First-principles data

PBEsol run on trigonal LaMg₂TaN₄ (P3₁21) finished: G = 56 GPa, Young's modulus = 142 GPa
strained cells' stresses (r2SCAN+rVV10) run on triclinic Pb₇Bi₄Te₁₃ (P1̄), temperature: 600, bands: hse06, carriers: electrons, doping: 19 finished: longitudinal elastic modulus (AMSET input) = 60 GPa